{"formula": "Fe4Ir intermetallic", "case": "(110)-oriented slab, approximately 9 Å thick, {310} in cubic notation, with molybdenum replacing the outermost iron", "xc": "DFT-r2SCAN", "work function Φ [eV]": 3.86}
{"formula": "C14 Laves phase KNa2(10-10) surface", "case": "19.0 Å thick film", "xc": "DFT-r2SCAN", "work function Φ [eV]": 2.41}
{"formula": "Fe5Co3Pd2 intermetallic", "sg": "P4/mmm", "case": "(110) facet, 7.7 Å thick film", "xc": "DFT-HSE06", "remark": "doubtful", "work function Φ [eV]": 4.59}
{"formula": "YSc2Pd4In", "sg": "R-3m", "case": "(10-10) surface, 6.7 Å film", "xc": "DFT (LDA)", "work function Φ [eV]": 3.28}
{"formula": "scandium indium bismuth nitride (Sc4InBiN2)", "sg": "P-6m2", "case": "(11-20) facet, 4.9 Å thick film", "xc": "DFT-HSE06", "work function Φ [eV]": 3.55}
{"formula": "HfTi3As2P2(11-20) surface", "sg": "P3m1", "case": "8.9 Å thick film", "xc": "optB88-vdW", "work function Φ [eV]": 4.34}
{"formula": "MgYPd intermetallic", "sg": "P-62m", "case": "(10-10) facet, 19.2 Å thick film", "xc": "r2SCAN+D3(BJ)-ATM", "work function Φ [eV]": 3.09}
{"formula": "Mg3ZnIn intermetallic", "sg": "C2/m", "case": "(110) facet, 8.1 Å thick film", "xc": "DFT-HSE06", "work function Φ [eV]": 3.47}
{"formula": "NbNi3 intermetallic", "case": "(0001)-oriented slab, ≈13 Å thick, Nb → Ti substitution at the outermost Nb sites", "xc": "DFT-PBEsol", "work function Φ [eV]": 4.88}
{"formula": "Ti3Ru4Al intermetallic", "case": "(100)-oriented slab, approximately 9 Å thick, {110} in cubic notation, with silver replacing the outermost aluminum", "xc": "DFT-PBEsol", "work function Φ [eV]": 4.67}
{"formula": "CaYPt4In2", "sg": "P-6m2", "case": "(11-20) surface, 4.5 Å film", "xc": "DFT-HSE06", "work function Φ [eV]": 3.82}
{"formula": "NbAu4 intermetallic", "sg": "I4/m", "case": "(110) facet, 13.5 Å thick film", "xc": "r2SCAN+D3(BJ)+SOC", "work function Φ [eV]": 5.16}
{"formula": "Hf2CSe(11-20) surface", "sg": "R3m", "case": "10.1 Å thick film", "xc": "r2SCAN+SOC", "work function Φ [eV]": 3.85}
{"formula": "VPd2Cu", "sg": "P4/mmm", "case": "(110) surface, 5.8 Å film", "xc": "DFT-HSE06", "work function Φ [eV]": 4.55}
{"formula": "Rh2AgSn2 intermetallic", "sg": "P4/mbm", "case": "(101) facet, 11.4 Å thick film", "xc": "DFT-HSE06", "work function Φ [eV]": 4.32}
{"formula": "Ag3Al intermetallic", "sg": "C2/c", "case": "(001) facet, 7.0 Å thick film", "xc": "DFT-PBEsol", "work function Φ [eV]": 4.71}
{"formula": "vanadium tantalum niobium carbide (VTa2NbC4)", "sg": "R-3m", "case": "(11-20) facet, 6.2 Å thick film", "xc": "DFT-HSE06", "work function Φ [eV]": 4.18}
{"formula": "Cu3In intermetallic", "sg": "P6_3/mmc", "case": "(0001) facet, 10.7 Å thick film", "xc": "DFT-HSE06", "work function Φ [eV]": 4.59}
{"formula": "Y3PdAl3Si2", "sg": "P-62m", "case": "(10-10) surface, 17.8 Å film", "xc": "DFT-r2SCAN", "work function Φ [eV]": 2.86}
{"formula": "Ti3Sb", "sg": "Pm-3m", "case": "(111) surface, 11.8 Å film", "xc": "DFT (LDA)", "work function Φ [eV]": 4.35}
{"formula": "SrAu2AgAl2 intermetallic", "case": "(11-20)-oriented slab, ≈9 Å thick, Ag → Cd substitution at the outermost Ag sites", "xc": "mBEEF", "remark": "doubtful", "work function Φ [eV]": 4.04}
{"formula": "niobium gold carbide (Nb2AuC)", "sg": "R3m", "case": "(11-20) facet, 7.8 Å thick film", "xc": "BLYP", "work function Φ [eV]": 3.13}
{"formula": "TaRh2Zn intermetallic", "sg": "I4/mmm", "case": "(100) facet, 4.1 Å thick film", "xc": "r2SCAN+SOC", "work function Φ [eV]": 4.69}
{"formula": "hafnium platinum aluminum germanide (Hf3PtAl3Ge2)", "sg": "P-62m", "case": "(10-10) facet, 5.9 Å thick film", "xc": "HSE12s", "work function Φ [eV]": 3.54}